Simulation summary

With r2SCAN+SOC, we obtain for a neutral vanadium-site vacancy in Zr2V3Pt (P63/mmc, No. 194) (36-site supercell) a near-Fermi-level density of states (DOS, window half-width ≈ 0.4 eV) of 0.958 states/eV per atom.